When BaCu2Ge2 in P4/nmm is calculated with r2SCAN meta-GGA, the heat of formation is -0.30 eV atom⁻¹.
We ran r2SCAN+rVV10 on monoclinic K3GdBr6 in C2 and found that its heat of formation is -2.02 eV atom⁻¹.
When orthorhombic Sr5YIn6 in Immm is calculated with r2SCAN meta-GGA, the heat of formation is -0.55 eV atom⁻¹.
We ran r2SCAN meta-GGA on TbNiIn in P-62m and found that its heat of formation is -0.56 eV atom⁻¹.
We ran r2SCAN meta-GGA on rhombohedral Nb2Zn3Al in R-3m and found that its heat of formation is -0.32 eV atom⁻¹.
When triclinic NaV5Br12 in P1 is calculated with r2SCAN+U+rVV10, the heat of formation is -1.23 eV atom⁻¹.
We ran r2SCAN meta-GGA on Ni15SnSb4 in P4/mmm and found that its heat of formation is -0.10 eV atom⁻¹.
When trigonal LaMgCu2Zn2 in P-3m1 is calculated with r2SCAN meta-GGA, the heat of formation is -0.23 eV atom⁻¹.
We ran r2SCAN meta-GGA on tetragonal CoGaGe in P4/nmm and found that its heat of formation is -0.14 eV atom⁻¹.
When FrCoAmS3 in Cmcm is calculated with r2SCAN+rVV10, the heat of formation is -1.41 eV atom⁻¹.
When monoclinic La2Ag2Al in C2/m is calculated with r2SCAN meta-GGA, the heat of formation is -0.32 eV atom⁻¹.
We ran r2SCAN meta-GGA on LaCeTaN4 in Cmcm and found that its heat of formation is -1.54 eV atom⁻¹.